Computed values

compound & symmetry & system & theory & remark & result \\
\hline
monoclinic zirconia & P21/c & substitutional F impurity at the O site next to a substitutional Mg impurity at the Zr site, charge 0, spin 1/2, on the O site with 3 Zr at a mean 2.09 Å, about C1 symmetry, nucleus: Zr with 7 O at 2.03 to 2.26 Å, 2.2 Å from the atom with the most spin & HSE06 & this charge is never the stable one & CQ(⁹¹Zr) 15.1 MHz; η 0.87; Voronoi spin population of the atom -0.012 electrons; net s-electron spin within the atom's projector augmented-wave sphere -0.003 electrons; PAW-sphere p spin population of the atom -0.001 electrons; integrated d spin density inside the atomic PAW sphere -0.010 electrons \\
HZO & Pc & substitutional F impurity at the O site next to a substitutional F impurity at the O site, polar orthorhombic phase, Hf and Zr in alternate (001) planes, charge +1, spin 1/2, on the O site with 1 Hf and 2 Zr at a mean 2.11 Å and the O site with 2 Hf and 1 Zr at a mean 2.11 Å, about C1 symmetry, nucleus: Zr with 7 O at 2.06 to 2.26 Å, 3.42 Å from the atom with the most spin & DD-PBE0 on HSE06 geometries & not checked against measurements; this charge is never the stable one & CQ(⁹¹Zr) -21.3 MHz \\